First-principles data

Calculations on BaMgSn2Se6 [P212121] with r²SCAN+rVV10 yield an atomic volume of 28.0 Å3/atom.
Calculations on Bi$_5$MnLaCa$_3$ [P2$_1$/m, #11] with r²SCAN yield an atomic volume of 31.9 Å3/atom.